Computed values

According to r2SCAN, a neutral Y vacancy (next to 3 As, 2 Bi and 1 Se) in Y4BiAs2Se in P2/m (32-atom cell, from the pure elements) has a defect formation energy of 3.43 eV. At the AM05 level, a neutral Cs interstitial (Cs_i) in CsCaMnCl6 in C2 (27-atom cell, from the pure elements) (remark: doubtful: it includes the strain energy of another functional's geometry) shows a defect formation energy of -3.03 eV. According to r2SCAN, neutral Ga on the Al site (GaAl) (site 2 of 2) in Ga3AlAs4 in R3m (48-atom cell, from the pure elements) has a defect formation energy of 0.35 eV. At the MS-B86bl level, neutral Si on the Cu site (SiCu) in ZrTiCu2Si4 in P4mm (32-atom cell, from the pure elements) (remark: doubtful: it includes the strain energy of another functional's geometry) shows a defect formation energy of 0.04 eV. At the HSE06 level, a neutral Ca interstitial (Ca_i) in CaRuO4 in I4_1 (24-atom cell, from the pure elements) (remark: doubtful: it includes the strain energy of another functional's geometry) shows a defect formation energy of -2.65 eV. At the PBEsol level, neutral Se on the S site (SeS) in Cs4SSe in R-3m (24-atom cell, from the pure elements) shows a defect formation energy of -0.05 eV. According to BLYP, a neutral P monovacancy (VP) (site 3 of 4) in TaNbP2 in C2 (36-atom cell, from the pure elements) (remark: doubtful: it includes the strain energy of another functional's geometry) has a defect formation energy of 3.09 eV. According to PET-OMat-S+D3(BJ) (machine-learned potential), a neutral Ge interstitial (Ge_i) in Sn3GeO8 in Cm (36-atom cell, from the pure elements) (remark: doubtful: a label or description may not fit the structure that was computed) has a defect formation energy of 0.00 eV. At the PBEsol level, a neutral B interstitial in SrGa6 in P4/mmm (28-atom cell, Ga-rich) shows a defect formation energy of 2.97 eV. According to PET-MAD-S 1.6 (machine-learned potential), a neutral Ga interstitial (Ga_i) in Sc3PdGa5 in P31m (27-atom cell, from the pure elements) has a defect formation energy of 2.92 eV. According to MACE-MPA-0+D3(BJ) (machine-learned potential), a neutral Sr monovacancy (VSr) (site 2 of 2) in BaSr3S4 in P4/mmm (32-atom cell, from the pure elements) has a defect formation energy of 5.48 eV. According to HSE06, a neutral Ge monovacancy (VGe) (next to 4 Si) in Ge3Si7C2 in Cm (36-atom cell, from the pure elements) (remark: doubtful: it includes the strain energy of another functional's geometry) has a defect formation energy of 2.43 eV. According to PBEsol, a neutral In monovacancy (v_In) in V6PtIn in Pm-3 (32-atom cell, from the pure elements) has a defect formation energy of 2.63 eV. According to PBEsol, the neutral H interstitial (H_i) in CoNi3Ge2Si2 in Amm2 (32-atom cell, from the pure elements) has a defect formation energy of 0.55 eV. According to r2SCAN, a neutral B monovacancy (VB) in LaZrNi8B2 in P6/mmm (36-atom cell, from the pure elements) has a defect formation energy of 1.13 eV. At the PBEsol level, a neutral Sn monovacancy (VSn) in ScZr3Sn2 in P-4m2 (24-atom cell, from the pure elements) shows a defect formation energy of 3.98 eV.